Simulation summary

Crystal & Symmetry & Method & Result \\
\hline
monoclinic Cu$_{3}$GeSe$_{2}$S$_{2}$ & C2 & r²SCAN & closest Cu–S contact distance 2.25 angstrom; closest Ge–S contact distance 2.28 angstrom; closest Cu–Se contact distance 2.39 angstrom \\
Ac5Nb2O12 & C2/m & r²SCAN & b-axis electron effective mass 2.3 mₑ \\
tetragonal La$_{5}$YMg$_{4}$ & P4/mmm & r²SCAN & average QTAIM charge of La 0.53 e; average QTAIM charge of Y -0.17 e; average QTAIM charge of Mg -0.62 e \\
rhombohedral SrLa$_{2}$SnO$_{6}$ & R3 & r²SCAN & mean Bader atomic volume of strontium 16.1 Å^3; mean Bader atomic volume of lanthanum 19.8 Å^3; mean Bader atomic volume of tin 10.3 Å^3; mean Bader atomic volume of oxygen 15.2 Å^3 \\